Formula; Case; Theory; Remark; Initial-state Zn 1s binding-energy shift (relative to its element's mean in the defect-free film) [eV]; Initial-state Zn 1s binding-energy shift (relative to the same atom without the defect) [eV]
amorphous InGaZnO4; "Zn atom (bonded to 4 O; 3.01 Å from the defect) at an O vacancy holding two H (charge 0; as one H on metal and a hydroxyl; the missing O was bonded to 3 In; nearest metals In at 2.0 Å, In at 2.1 Å, In at 2.3 Å, Zn at 3.0 Å and Zn at 3.2 Å)"; r2SCAN; "not checked against measurements; a learned potential made the glass; it may ionize in a larger cell; includes a lasting rearrangement of the glass; with the core hole its sign may differ"; -0.07; -0.15